Calculated properties

| crystal | system | theory | r(Al–O_leaving) [angstrom] | absolute value of the imaginary frequency [cm-1] |
|---|---|---|---|---|
| TS3 of aqueous Al-O bond cleavage in Al(OH)₂(H₂O)-OAl(OH)₂(H₂O) (an Al₂O₃ cluster model) by H₂O₂ with its O-O bond intact | 3 further explicit waters, etchant at 1 mol/L, a path on which the metal first binds the new group; at this point: Al-O breaks and H transfer | B3LYP-D4/C-PCM | 2.630 | 109 |